DFT results

the gas-phase reaction RhCp(C4H6) → Rh(C4H6) + Cp, C4H6: butadiene
functional: ωB97M-V//PBE0-D3(BJ)
remark: not checked against measurements; unsure, as CCSD(T) disagrees
bond dissociation enthalpy, ΔH_298: 422.1 kJ/mol
Gibbs free energy of reaction at 298 K and 1 bar: 356 kJ/mol
Gibbs free energy of reaction at 500 K and 1 bar: 311 kJ/mol
Gibbs free energy of reaction at 700 K and 1 bar: 267 kJ/mol

gas-phase reaction Hf(NMe2)3(OiPr) → Hf(NMe2)2(OiPr) + NMe2
functional: PBE0-D3(BJ)
remark: not checked against measurements
bond dissociation enthalpy, ΔH_298: 371.8 kJ/mol
reaction entropy ΔS$_{r}$ (298 K, 1 bar): 196 J/(mol K)

gas-phase reaction BiH2(SiH3) → BiH2 + SiH3
functional: ωB97M(2)//PBE0-D3(BJ)
remark: not checked against measurements
bond dissociation enthalpy, ΔH_298: 220.7 kJ/mol

the gas-phase reaction SnCl4(py) → SnCl4 + pyridine, py: pyridine
functional: ωB97M-V//PBE0-D3(BJ)
remark: not checked against measurements
bond dissociation enthalpy, ΔH_298: 64.0 kJ/mol
Gibbs free energy of reaction at 298 K and 1 bar: 18 kJ/mol
Gibbs free energy of reaction at 500 K and 1 bar: -15 kJ/mol
Gibbs free energy of reaction at 700 K and 1 bar: -48 kJ/mol